First-principles data

PET-MAD-S 1.6+D3(BJ) (machine-learned potential) run on InAlN2 in No. 122, (110) slab, slab thickness = 10.0 Å finished: surface energy γ = 2.2 J m-2
PET-OMAD-S (machine-learned potential) run on HgS in No. 186, (10-10) slab, slab thickness = 3.6 Å finished: surface energy γ = 0.2 J m-2
MACE-MPA-0 (machine-learned potential) run on Hf2CO in R-3m, (10-10) surface, 3.8 Å film finished: surface energy γ = 2.1 J m-2
r2SCAN meta-GGA run on Ti2CrN3 in Immm, (001) surface, 4.4 Å film (remark: doubtful: it includes the strain energy of another functional's geometry) finished: surface energy γ = 3.0 J m-2
DFT (PBEsol) run on LiTaO3 in No. 63, (010) slab, slab thickness = 3.8 Å finished: surface energy γ = 3.2 J m-2
SCAN run on wurtzite AlN in P63mc, (10-10) surface, 8.1 Å film (remark: doubtful: it includes the strain energy of another functional's geometry) finished: surface energy γ = 2.4 J m-2
DFT (PBE) run on h-ZrRuP in No. 189, (10-10) slab, slab thickness = 5.6 Å (remark: doubtful: it includes the strain energy of another functional's geometry) finished: surface energy γ = 2.2 J m-2
PET-OMat-S (machine-learned potential) run on HfGa in No. 187, (11-20) slab, slab thickness = 9.4 Å finished: surface energy γ = 1.2 J m-2